Calculated properties

formula  symmetry  case  functional  result
CsTi$_{3}$Bi$_{5}$  P6/mmm  -  DFT-r2SCAN  average volume per atom 31.6 Å3/atom
YHg$_{2}$Te (111)  Cmcm  -  r²SCAN+rVV10  surface energy 0.73 J/m2
LaY7O12  C2/c  (011) surface  DFT-r2SCAN  ionization potential 5.51 eV
Li$_{2}$ThN$_{2}$  P$\bar{3}$m1  -  DFT-r2SCAN  B$_{0}$ 120 GPa
BaRh$_{2}$B$_{2}$  I4/mmm  -  r²SCAN, with independent particles  extinction coefficient k of the film at 365 nm 1.85; n$_{film}$(365 nm) 2.36
WB4  P63/mmc  -  DFT-r2SCAN  average volume per atom 8.3 Å3/atom
TmCuTe2  P3m1  -  DFT-HSE06  HSE06 BTE lattice thermal conductivity κ$_{L}$ in the best-conducting direction at 300 K 2.92 W/(m K)
Sc$_{4}$Ni$_{4}$Ge$_{7}$  I4/mmm  -  DFT-r2SCAN  intermediate principal plasma energy normalized to the largest 0.75; solar absorptivity of a planar surface 46 %; daylight transmittance at a film thickness of 10 nm 27 %; Q$_{LSP}$ (−ε′/ε″) at 633 nm 0.00; reflectance at 633 nm 48 %; polarization-dependent reflectance difference (633 nm) 1 points